Calculated properties

Ba₂Pt₂Al₃ (#12)
functional: r2SCAN meta-GGA
incompressibility: 69 GPa

A-site-ordered perovskite LaRu₄Cu₃O₁₂, S dopant on an O site (SO), 1/24 substitution
functional: DFT (PBEsol)
average DOS within approximately ±0.4 eV of the Fermi level: 0.757 states/eV per atom

Al₄B₃P₃As₄ (#160), neutral P antisite on the As site (PAs) (site 4 of 4), 56-atom supercell, referenced to the pure elements
functional: DFT-LDA
remark: doubtful: it includes the strain energy of another functional's geometry
E_form: -0.6 eV

Nb₂CoSi₂ (#12)
functional: r2SCAN meta-GGA
mean atomic volume: 14 Å3/atom

Sr4CaS5 (I4/mmm), (100) surface, 8.4 Å film
functional: PET-OMAD-S (machine-learned potential)
surface energy σ: 0.9 J m⁻²

4H-AgI (#186), ultrathin sheet, 3-layer
functional: HSE06+D3
calculated band gap E_g: 2.8 eV
measured: bulk AgI (phase not stated): band gap = 2.8 eV (298 K)

RhNi4Al5 (P4/mmm), (101) surface, 8.5 Å film
functional: PET-OMAD-S (machine-learned potential)
surface energy σ: 2.4 J m⁻²

FeB-type HfSi (001) surface (#62), 10.4-Å-thick slab
functional: rev-vdW-DF2
work function Φ: 4.3 eV

SiTe (#36), ultrathin sheet, layer number N = 1
functional: r2SCAN+D4
formation enthalpy: 0.0 eV/atom

HfFeP (#62)
functional: SevenNet-l3i5 (machine-learned potential)
mean atomic volume: 14 Å3/atom

Li₃PS₂O₂ (#42)
functional: TASK
calculated band gap E_g: 4.7 eV

Ru₅NiAl₆ (#123)
functional: mBEEF
average DOS within approximately ±0.4 eV of the Fermi level: 0.606 states/eV per atom

Ba₂LaTaO₆ (#12), In dopant on a Ta site (InTa), 1/4 substitution
functional: BLYP
total spin moment m_s of the cell: 1.983 μB
largest local magnetic moment (spin contribution): 0.204 μB

Sc₂ZrIn (100) surface (#139), 6.6-Å-thick slab
functional: BEEF-vdW
work function Φ: 3.6 eV

Ga₄NAs₃ (#38), neutral Ga interstitial (Gaᵢ), 32-atom simulation cell
functional: DFT (PBEsol)
average DOS within approximately ±0.4 eV of the Fermi level: 0.105 states/eV per atom

Mg₂Pd₃Si (#166), Bi dopant on a Si site (BiSi), 1/4 substitution
functional: r2SCAN meta-GGA
substitutional energy: 1.7 eV